Simulation summary

Compound; Symmetry; Method; Result
SrLa3NiCoO8; Pm, No. 6; HSE06; calculated band-gap energy 2.1 eV
Sr2Zn7In; P-4m2, No. 115; r2SCAN; "3d orbital population per Zn atom (occupied states) 10; DOS-weighted average of E − EF over occupied Zn 3d states -7.38 eV; 5s orbital population per In atom (occupied states) 1.6; DOS-weighted average of E − EF over occupied In 5s states -5.58 eV; 5p orbital population per In atom (occupied states) 3.4; DOS-weighted average of E − EF over occupied In 5p states -2.47 eV"
Rb6TeO6; R-3, No. 148; HSE06; "calculated Eg (direct) 2.83 eV; calculated band gap with SOC 2.81 eV; calculated min. direct gap (incl. SOC) 2.83 eV"
PdPt9Al2; P4/mmm; r2SCAN; "width of the photon-energy range with hyperbolic dispersion 0.00 eV; average interband ε₂ between 800 and 2500 nm 58"